Computed values

We ran r2SCAN on YCo3O6 in Pnma, orthorhombic and found that its shear elastic modulus is 116 GPa and its modulus of elasticity is 296 GPa.
When ZnBe2Se2S in Imm2, orthorhombic is calculated with r2SCAN, the shear elastic modulus is 49 GPa and the modulus of elasticity is 122 GPa.
When Ta3WNi4B4 in Pmn21, orthorhombic is calculated with r2SCAN, the shear elastic modulus is 186 GPa and the modulus of elasticity is 462 GPa.
We ran r2SCAN+rVV10 on Y3Pd7Au2 in P4/mmm, tetragonal and found that its shear elastic modulus is 62 GPa and its modulus of elasticity is 162 GPa.
We ran r2SCAN+rVV10 on vanadium antimonate (VSbO4) in P21/m, monoclinic and found that its shear elastic modulus is 19 GPa and its modulus of elasticity is 47 GPa.
When Tl2HgSnS4 in I-42m is calculated with r2SCAN, the shear elastic modulus is 11 GPa and the modulus of elasticity is 28 GPa.
We ran PBEsol on BaCuGe in P63/mmc and found that its shear elastic modulus is 21 GPa and its modulus of elasticity is 56 GPa.
When γ-lithium beryllium silicate is calculated with r2SCAN, the shear elastic modulus is 70 GPa and the modulus of elasticity is 174 GPa.
We ran r2SCAN on ZnZr6Cl12 in R-3 and found that its shear elastic modulus is 17 GPa and its modulus of elasticity is 42 GPa.
We ran r2SCAN on SnW2O8 in P2/c, monoclinic and found that its shear elastic modulus is 60 GPa and its modulus of elasticity is 153 GPa.
We ran r2SCAN+rVV10 on NiWSe2Cl2 in P3m1, trigonal and found that its shear elastic modulus is 25 GPa and its modulus of elasticity is 63 GPa.
We ran r2SCAN+U on VO(BO3) in R3m, rhombohedral and found that its shear elastic modulus is 14 GPa and its modulus of elasticity is 36 GPa.
We ran PBEsol on Fe6Be3Ga2Si5 in P4/mmm and found that its shear elastic modulus is 120 GPa and its modulus of elasticity is 300 GPa.
We ran r2SCAN on PtSnO4 in Pmn21 and found that its shear elastic modulus is 99 GPa and its modulus of elasticity is 258 GPa.
When TaW2C2N in Amm2, orthorhombic is calculated with r2SCAN, the shear elastic modulus is 279 GPa and the modulus of elasticity is 674 GPa.
When AlHf4S8 in F-43m is calculated with r2SCAN+rVV10, the shear elastic modulus is 35 GPa and the modulus of elasticity is 92 GPa.